bare W(110) versus amorphous SiO2 with 4.1 OH per nm², initial uptake of (cyclopentadienyl)tris(dimethylamido)hafnium after the inhibitor butanoic acid (100 Pa; a layer with a one-molecule gap in each cell wherever it stays), precursor at 10 Pa by transition-state theory on optB88-vdW//r2SCAN+rVV10 (no better than guessing on published processes) (remark: r2SCAN+rVV10 missed its lab check on sticking probabilities; first steps on ideal surfaces, not a film's selectivity; one patch of a glass that a learned potential made; the slab has a lower form; this approach missed its lab check on selectivity; uptake on SiO2 is rough; uptake on W(110) is rough) → log10 of the uptake selectivity for W(110) over SiO2 (ratio of rates) at 150 °C -0.6, log10 of the uptake selectivity for W(110) over SiO2 (ratio of rates) at 250 °C -2.5, log10 of the uptake selectivity for W(110) over SiO2 (ratio of rates) at 350 °C -3.8